Computed values

Formula  Space group  Theory  Result  expt.
orthorhombic Hg₂ThF₆  Ibam  r²SCAN+rVV10  volumetric mass density 8.23 g cm⁻³; energy relative to competing phases 135 meV/atom; crystal binding energy relative to isolated atoms 4.42 eV per atom  -
YAgSe2  P212121  r2SCAN  volumetric mass density 5.90 g cm⁻³; energy relative to competing phases 10 meV/atom; crystal binding energy relative to isolated atoms 4.44 eV per atom  density = 5.79 g/cm³ (orthorhombic, AgErSe2 type, X-ray density)
LiVF3  Fddd  r²SCAN+rVV10  volumetric mass density 3.58 g cm⁻³; energy relative to competing phases 49 meV/atom; crystal binding energy relative to isolated atoms 4.91 eV per atom  -
cubic Rb₂UPoO₆  Fm-3m  r2SCAN  volumetric mass density 7.27 g cm⁻³; energy relative to competing phases 3 meV/atom; crystal binding energy relative to isolated atoms 4.93 eV per atom  -
cubic NpRh₃  Pm-3m  PBE  volumetric mass density 13.95 g cm⁻³; energy relative to competing phases -132 meV/atom; crystal binding energy relative to isolated atoms 5.99 eV per atom; density of states at the Fermi level 2.76 per eV per atom  -
tetragonal K₂WCl₆ (dipotassium hexachlorotungstate)  I4/mmm  r²SCAN+rVV10  volumetric mass density 3.40 g cm⁻³; energy relative to competing phases -24 meV/atom; crystal binding energy relative to isolated atoms 3.70 eV per atom  -
NbVO2  R-3m  PBE  volumetric mass density 6.43 g cm⁻³; energy relative to competing phases 23 meV/atom; crystal binding energy relative to isolated atoms 6.63 eV per atom; density of states at the Fermi level 0.58 per eV per atom  -
hexagonal Hg₂NBr (bromide of Millon's base)  P6₃/mmc  r²SCAN+rVV10  volumetric mass density 7.67 g cm⁻³; energy relative to competing phases 391 meV/atom; crystal binding energy relative to isolated atoms 1.81 eV per atom  -
rhombohedral LaNb₃O₆  R-3  r2SCAN  volumetric mass density 5.54 g cm⁻³; crystal binding energy relative to isolated atoms 6.82 eV per atom; density of states at the Fermi level 0.24 per eV per atom  -
cubic Ni₂Si₃P  Pn-3m  PBE  volumetric mass density 4.72 g cm⁻³; energy relative to competing phases 130 meV/atom; crystal binding energy relative to isolated atoms 4.71 eV per atom; density of states at the Fermi level 0.38 per eV per atom  -
hexagonal AuWS₂  P6₃/mmc  PBE  volumetric mass density 8.75 g cm⁻³; energy relative to competing phases 209 meV/atom; crystal binding energy relative to isolated atoms 4.80 eV per atom; density of states at the Fermi level 0.10 per eV per atom  -
tetragonal Rb₂NiMnCl₆  P4/mmm  r²SCAN+U+rVV10  volumetric mass density 3.45 g cm⁻³; energy relative to competing phases 21 meV/atom  -
cubic Y₂BeNiO₆  Fm-3m  r²SCAN+U  volumetric mass density 6.02 g cm⁻³  -
tetragonal TlI (thallium monoiodide)  I4₁/a  PBE  volumetric mass density 6.26 g cm⁻³; energy relative to competing phases 58 meV/atom; crystal binding energy relative to isolated atoms 2.28 eV per atom  TlI (Cmcm): cohesive energy = 2.1 eV per atom; TlI (α): density = 7.07 g/cm³
trigonal Cs₂PbF₆  P-3m1  r²SCAN+rVV10  volumetric mass density 5.67 g cm⁻³; energy relative to competing phases -64 meV/atom; crystal binding energy relative to isolated atoms 3.81 eV per atom  -
trigonal Cs₂TlBiBr₆  P-3m1  r²SCAN+rVV10  volumetric mass density 4.62 g cm⁻³; energy relative to competing phases 45 meV/atom; crystal binding energy relative to isolated atoms 2.89 eV per atom  -